MoNi3/GaAs(110) contact
functional: r²SCAN with HSE06 band edges
remark: this method failed its lab check
barrier height Φ_Bn: 0.52 eV
barrier height Φ_Bp: 0.71 eV

Ir(110)/LaAsTe(001)
functional: r²SCAN+rVV10
shortest film–substrate distance: 2.48 Å
interface dipole: 1.33 eV

polar orthorhombic hafnia-type ZrO2(210) with a Cr(110) overlayer
functional: r²SCAN+rVV10
interfacial separation: 1.49 Å

AlInAs2(100) [zincblende (110)]/AlGaAs2(100) [zincblende (110)] interface
functional: r²SCAN+rVV10
remark: not checked against measurements
hole barrier from AlInAs2 into AlGaAs2: 0.14 eV
electron barrier from AlGaAs2 into AlInAs2: -0.10 eV

Cs2PtC2(10-10)/Al5C3N(0001)
functional: r²SCAN+rVV10
W_sep: 0.22 J/m²
shortest film–substrate distance: 3.62 Å
interface dipole: -0.79 eV

CdCo electrode on a-ZrO2
functional: r2SCAN
remark: a learned potential made the glass; this method failed a lab check: effective work function on HfO₂
eWF: 3.877 eV

CdSe/ZnSe0.0625Te0.9375 on CdSe(110)
functional: HSE06 with spin–orbit coupling
electron barrier from CdSe into ZnSe0.0625Te0.9375: 1.193 eV
hole barrier from CdSe into ZnSe0.0625Te0.9375: -0.763 eV
theoretical band gap of CdSe: 1.387 eV
theoretical band gap of ZnSe0.0625Te0.9375: 1.817 eV

MnO(100)/Cu2ZnSiS4(110) interface
functional: r²SCAN+rVV10 with HSE06 band edges
hole barrier from MnO into Cu2ZnSiS4: -0.15 eV
electron barrier from Cu2ZnSiS4 into MnO: 0.15 eV

Sb(0001)/LaN(100)
functional: r²SCAN+rVV10
remark: this method failed a lab check: work of separation
W_sep: 0.62 J/m²

Ga substituting for Si at the type-A CoSi2(111)/Si(111) interface, 1.95×10¹⁴ atoms/cm²
functional: r2SCAN
remark: the contact is strongly strained; an idealized interface; this method failed its lab check
total energy with the impurity replacing Si in the interior of Si minus that with it at the main interface site: 0.72 eV
substitutional dopant energy in the sixth silicon atomic layer from the interface, referenced to the primary interface site: 0.63 eV
ΔE (substituting for Si in Si atomic layer 3, relative to the main interface site): 0.36 eV
relative energy (Si site in the 2nd Si atomic layer vs. main interface site): 0.00 eV
ΔE vs. main interface site (Si site, atomic layer 1 of Si): 0.02 eV
energy with respect to the main interfacial site when replacing silicon in the first atomic layer of CoSi2: 0.11 eV

Pt3Rh electrode on a-HfO2
functional: r²SCAN with HSE06 band edges
remark: a learned potential made the glass; doubtful
barrier height Φ_Bp: 2.813 eV

RhSi/Si(111) contact, with segregated N
functional: r²SCAN with HSE06 band edges
remark: this method failed its lab check
barrier height Φ_Bn: 0.65 eV
barrier height Φ_Bp: 0.47 eV

diamond-type C(001) with an Ag(001) overlayer
functional: r²SCAN+rVV10
remark: this method failed its lab check
W_sep: 1.74 J/m²
work of adhesion (limited to the metal's work of cohesion): 1.74 J/m²
Young's contact angle: 70 deg
expt.: Ag on C (graphite): work of adhesion 0.25 J/m² (1273 K, liquid metal, contact angle)

Bi2O3(010) with a Na(110) overlayer
functional: r²SCAN+rVV10
remark: the interface didn't stay intact; this method failed its lab check
W_sep: 1.34 J/m²
work of adhesion (limited to the metal's work of cohesion): 0.53 J/m²
Young's contact angle: 0 deg

Ti2Pd3/BP(110) contact
functional: r2SCAN
interface energy: 1.31 J/m²

ScS(100) on RuAl2(101)
functional: r²SCAN+rVV10 with HSE06 band edges
remark: this method failed a lab check: a barrier's change between two metals on one substrate
barrier height Φ_Bn: 0.84 eV
barrier height Φ_Bp: -0.24 eV

ZnAl2O4(110)/LiAlSi(110) interface
functional: r²SCAN+rVV10 with HSE06 band edges
hole barrier from ZnAl2O4 into LiAlSi: -4.24 eV
electron barrier from LiAlSi into ZnAl2O4: 1.34 eV

TaO2(100)/CaZnF4(112)
functional: r²SCAN+rVV10
shortest film–substrate distance: 1.86 Å
interface dipole: 0.95 eV

ScSb(100)/NiAs(10-10)
functional: r²SCAN+rVV10
W_sep: 0.96 J/m²
shortest film–substrate distance: 2.63 Å
work function difference (ScSb minus NiAs): -0.82 eV

WSSe monolayer (S side down) supported on Ru(10-10)
functional: r²SCAN+rVV10 with HSE06 band edges
remark: this method failed a lab check: a barrier's change between two contacts, against spectra
barrier height Φ_Bn: 0.684 eV
barrier height Φ_Bp: 1.246 eV

Pca21 ZrO2(210) on P63mc ZnO(11-20)
functional: r²SCAN+rVV10 with HSE06 band edges
hole barrier from ZrO2 into ZnO: -0.18 eV
electron barrier from ZnO into ZrO2: 2.80 eV

ErMg(100)/Cu3NbSe4(100)
functional: r²SCAN+rVV10
remark: this method failed a lab check: work of separation
W_sep: 2.17 J/m²

I41md NbAs(101) on P-3m1 HfSe2(0001)
functional: r²SCAN+rVV10
shortest film–substrate distance: 2.82 Å
interface dipole: -0.53 eV

F-43m HoNiSb(110) on F-43m CdSe(110)
functional: r²SCAN+rVV10
W_sep: 1.78 J/m²
shortest film–substrate distance: 2.47 Å
interface dipole: -0.82 eV